{"formula": "ordered In0.2Ga0.4Al0.4As", "sg": "No. 8", "case": "Si_Ga (site 1 of 2), 1 out of 6", "xc": "DFT-PBEsol", "lattice constant a [Å]": 7.095, "lattice constant b [Å]": 4.068, "lattice constant c [Å]": 16.73, "mean distance from the doped site to its 4 nearest neighbours [Å]": 2.421, "change in volume per atom [%]": 0.252}